Simulation summary

AMSET without the carriers' screening of phonons (r2SCAN's bands fitted to HSE06's, with spin-orbit coupling) run on rhombohedral CsInI₂ [R3̄m], temperature: 600, bands: hse06, carriers: electrons, doping: 19 finished: S (AMSET, n_e = 10¹⁹ cm⁻³, T = 600 K) = -309 μV/K, peak n-type thermoelectric power factor S²σ at 600 K from AMSET = 1.1 μW/(cm K²), n-type PF_max at 600 K (AMSET, best axis) = 1.5 μW/(cm K²), thermoelectric power factor (PF) anisotropy ratio, best/worst axis, with electron doping optimised for the best axis (AMSET, T = 600 K) = 10.3, zT_max (n-type, 600 K, assumed κ_lat) = 0.06
AMSET without the carriers' screening of phonons (r2SCAN's bands fitted to HSE06's, with spin-orbit coupling) run on tetragonal AgCuHgSiTe₄ [I4̄] finished: S (AMSET, n_e = 10¹⁹ cm⁻³, T = 600 K) = -121 μV/K, 1/τ_POP (electrons, pure crystal, 600 K) = 36.9 per ps, polar optical phonon (POP) fraction of intrinsic electron scattering at 600 K = 93 %
AMSET without the carriers' screening of phonons (r2SCAN's bands fitted to HSE06's, with spin-orbit coupling) run on monoclinic Cu₂ZnSiTe₂Se₂ [C2], temperature: 600, bands: hse06, carriers: electrons, doping: 19 finished: S (AMSET, n_e = 10¹⁹ cm⁻³, T = 600 K) = -275 μV/K, n-type PF_max at 600 K (AMSET, best axis) = 22.1 μW/(cm K²), thermoelectric power factor (PF) anisotropy ratio, best/worst axis, with electron doping optimised for the best axis (AMSET, T = 600 K) = 2.2
AMSET without the carriers' screening of phonons (r2SCAN's bands fitted to HSE06's, with spin-orbit coupling) run on tetragonal Ag₂GaBSe₄ [I4̄] finished: S (AMSET, n_e = 10¹⁹ cm⁻³, T = 600 K) = -161 μV/K, 1/τ_POP (electrons, pure crystal, 600 K) = 57.6 per ps, polar optical phonon (POP) fraction of intrinsic electron scattering at 600 K = 88 %, electron conductivity σ_n at 600 K (10¹⁹ electrons/cm³, AMSET) = 200 S/cm
AMSET without the carriers' screening of phonons (r2SCAN's bands fitted to HSE06's, with spin-orbit coupling) run on orthorhombic Cu₂CdSiSeS₃ [Pmn2₁], temperature: 600, bands: hse06, carriers: electrons, doping: 19 finished: S (AMSET, n_e = 10¹⁹ cm⁻³, T = 600 K) = -204 μV/K, peak n-type thermoelectric power factor S²σ at 600 K from AMSET = 5.0 μW/(cm K²), n-type PF_max at 600 K (AMSET, best axis) = 6.1 μW/(cm K²), thermoelectric power factor (PF) anisotropy ratio, best/worst axis, with electron doping optimised for the best axis (AMSET, T = 600 K) = 1.5, zT_max (n-type, 600 K, assumed κ_lat) = 0.25
AMSET without the carriers' screening of phonons (r2SCAN's bands fitted to HSE06's, with spin-orbit coupling) run on Cu2InGaTe4 [I-4] finished: S (AMSET, n_e = 10¹⁹ cm⁻³, T = 600 K) = -137 μV/K, 1/τ_POP (electrons, pure crystal, 600 K) = 17.5 per ps
AMSET without the carriers' screening of phonons (r2SCAN's bands fitted to HSE06's, with spin-orbit coupling) run on orthorhombic Mg₂CdTe₃ [Imm2], temperature: 600, bands: hse06, carriers: electrons, doping: 19 finished: S (AMSET, n_e = 10¹⁹ cm⁻³, T = 600 K) = -176 μV/K, peak n-type thermoelectric power factor S²σ at 600 K from AMSET = 3.7 μW/(cm K²), n-type PF_max at 600 K (AMSET, best axis) = 3.9 μW/(cm K²), thermoelectric power factor (PF) anisotropy ratio, best/worst axis, with electron doping optimised for the best axis (AMSET, T = 600 K) = 1.1, zT_max (n-type, 600 K, assumed κ_lat) = 0.19
AMSET without the carriers' screening of phonons (r2SCAN's bands fitted to HSE06's, with spin-orbit coupling) run on monoclinic Hf₂ZrN₄ [C2/m], temperature: 600, bands: hse06, carriers: electrons, doping: 19 finished: S (AMSET, n_e = 10¹⁹ cm⁻³, T = 600 K) = -343 μV/K, peak n-type thermoelectric power factor S²σ at 600 K from AMSET = 6.6 μW/(cm K²), n-type PF_max at 600 K (AMSET, best axis) = 13.6 μW/(cm K²), thermoelectric power factor (PF) anisotropy ratio, best/worst axis, with electron doping optimised for the best axis (AMSET, T = 600 K) = 7.6, zT_max (n-type, 600 K, assumed κ_lat) = 0.33
AMSET without the carriers' screening of phonons (r2SCAN's bands fitted to HSE06's, with spin-orbit coupling) run on AgGaTeSe [I212121] finished: S (AMSET, n_e = 10¹⁹ cm⁻³, T = 600 K) = -140 μV/K, 1/τ_POP (electrons, pure crystal, 600 K) = 40.9 per ps, polar optical phonon (POP) fraction of intrinsic electron scattering at 600 K = 92 %, electron conductivity σ_n at 600 K (10¹⁹ electrons/cm³, AMSET) = 314 S/cm
AMSET without the carriers' screening of phonons (r2SCAN's bands fitted to HSE06's, with spin-orbit coupling) run on monoclinic Zn₂Ge₂AsP₃ [C2] finished: S (AMSET, n_e = 10¹⁹ cm⁻³, T = 600 K) = -421 μV/K, 1/τ_POP (electrons, pure crystal, 600 K) = 20.0 per ps
AMSET without the carriers' screening of phonons (r2SCAN's bands fitted to HSE06's, with spin-orbit coupling) run on orthorhombic Li₂Tl₂GeTe₄ [Ibam], temperature: 600, bands: hse06, carriers: electrons, doping: 19 finished: S (AMSET, n_e = 10¹⁹ cm⁻³, T = 600 K) = -287 μV/K, peak n-type thermoelectric power factor S²σ at 600 K from AMSET = 3.1 μW/(cm K²), n-type PF_max at 600 K (AMSET, best axis) = 5.2 μW/(cm K²), thermoelectric power factor (PF) anisotropy ratio, best/worst axis, with electron doping optimised for the best axis (AMSET, T = 600 K) = 2.6, zT_max (n-type, 600 K, assumed κ_lat) = 0.15
AMSET without the carriers' screening of phonons (r2SCAN's bands fitted to HSE06's, with spin-orbit coupling) run on cubic ordered GaSb₀.₁₂₅As₀.₈₇₅ [F4̄3m] finished: S (AMSET, n_e = 10¹⁹ cm⁻³, T = 600 K) = -101 μV/K, 1/τ_POP (electrons, pure crystal, 600 K) = 9.9 per ps, polar optical phonon (POP) fraction of intrinsic electron scattering at 600 K = 90 %, electron conductivity σ_n at 600 K (10¹⁹ electrons/cm³, AMSET) = 1323 S/cm
AMSET without the carriers' screening of phonons (r2SCAN's bands fitted to HSE06's, with spin-orbit coupling) run on tetragonal Cu₂BeGeSe₄ [I4̄], temperature: 600, bands: hse06, carriers: electrons, doping: 19 finished: S (AMSET, n_e = 10¹⁹ cm⁻³, T = 600 K) = -319 μV/K
AMSET without the carriers' screening of phonons (r2SCAN's bands fitted to HSE06's, with spin-orbit coupling) run on ZnIn2Te4 [I-4] finished: S (AMSET, n_e = 10¹⁹ cm⁻³, T = 600 K) = -203 μV/K, 1/τ_POP (electrons, pure crystal, 600 K) = 57.5 per ps, polar optical phonon (POP) fraction of intrinsic electron scattering at 600 K = 93 %
AMSET without the carriers' screening of phonons (r2SCAN's bands fitted to HSE06's, with spin-orbit coupling) run on tetragonal ZnSiSb₂ [I4̄2d] finished: S (AMSET, n_e = 10¹⁹ cm⁻³, T = 600 K) = -420 μV/K, 1/τ_POP (electrons, pure crystal, 600 K) = 9.7 per ps
AMSET without the carriers' screening of phonons (r2SCAN's bands fitted to HSE06's, with spin-orbit coupling) run on tetragonal BaSr₃Bi₂O [I4mm], temperature: 600, bands: hse06, carriers: electrons, doping: 19 finished: S (AMSET, n_e = 10¹⁹ cm⁻³, T = 600 K) = -220 μV/K, peak n-type thermoelectric power factor S²σ at 600 K from AMSET = 3.1 μW/(cm K²), n-type PF_max at 600 K (AMSET, best axis) = 4.4 μW/(cm K²), thermoelectric power factor (PF) anisotropy ratio, best/worst axis, with electron doping optimised for the best axis (AMSET, T = 600 K) = 7.1, zT_max (n-type, 600 K, assumed κ_lat) = 0.16
AMSET without the carriers' screening of phonons (r2SCAN's bands fitted to HSE06's, with spin-orbit coupling) run on CdZnGe2P4 [I-4] finished: S (AMSET, n_e = 10¹⁹ cm⁻³, T = 600 K) = -311 μV/K, 1/τ_POP (electrons, pure crystal, 600 K) = 22.7 per ps, polar optical phonon (POP) fraction of intrinsic electron scattering at 600 K = 84 %, electron conductivity σ_n at 600 K (10¹⁹ electrons/cm³, AMSET) = 216 S/cm
AMSET without the carriers' screening of phonons (r2SCAN's bands fitted to HSE06's, with spin-orbit coupling) run on Sb2Te3 [Pnma] finished: S (AMSET, n_e = 10¹⁹ cm⁻³, T = 600 K) = -376 μV/K, 1/τ_POP (electrons, pure crystal, 600 K) = 101.0 per ps